- Co(CH3N(CH3)CH2CHN(CH3)CH3)Cl2* on Co/Si-terminated CoSi2(110): rev-vdW-DF2 (remark: some starts fell apart, so it may be short-lived) shortest interfacial Co–Si bond, adsorbate Co to surface Si 2.12 Å, shortest interfacial N–Co bond, adsorbate N to surface Co 2.06 Å, shortest interfacial C–Co bond, adsorbate C to surface Co 2.02 Å, shortest interfacial Cl–Si bond, adsorbate Cl to surface Si 2.31 Å, shortest interfacial Cl–Co bond, adsorbate Cl to surface Co 2.30 Å, length of the longest C-N bond within the adsorbed species 1.49 Å
- CoCp2 adsorbed on bare NiSi(010), in the setting Pnma, whose b is the shortest axis, molecularly adsorbed at 0.89 per nm²: r2SCAN+rVV10 (remark: partly dissociated, with a bond stretched by over 18%; the thin slab distorts; the surface is metastable, as it has a lower form; a bond of the surface opens) closest bonding distance of adsorbate Co to surface Si 2.29 Å, closest bonding distance of adsorbate C to surface Ni 2.27 Å, maximum change in Co–C bond length upon adsorption 2.134 Å, largest Δr(C–C) upon adsorption 0.090 Å, maximum change in C–H bond length upon adsorption 0.074 Å